| Crystal | Case | Method | Remark | Core-level Ga 2p binding-energy shift (relative to its element's mean in the defect-free film) [eV] |
|---|---|---|---|---|
| low-density amorphous InGaZnO<sub>4</sub> (5.24 g/cm³) | Ga atom (neighbours O at 1.75, 1.77 and 1.79 Å; nearest metal Zn at 3.19 Å; 2.48 Å from the defect) at an O vacancy (charge +2; the missing O was bonded to 2 In and 1 Ga; nearest metals In at 2.4 Å, Ga at 2.5 Å, In at 2.6 Å, Ga at 3.2 Å and In at 3.4 Å) | r2SCAN ΔSCF | not checked against measurements; a learned potential made the glass; without the cell's charged background, about 0.2 eV higher per unit of positive charge | 1.62 |